Calculated properties

Formula	Symmetry	Case	Theory	Result
FeCo$_{3}$ (10-10)	P-3m1	slab thickness = 6.4 Å	DFT-HSE06	calculated electronic band gap 0.00 eV
ScGeNbO6	P42nm	-	DFT-PBEsol	c$_{13}$ 141.0 GPa; c$_{33}$ 456.0 GPa; c$_{44}$ 90.29 GPa; polycrystalline Poisson's ratio ν (Hill average) 0.291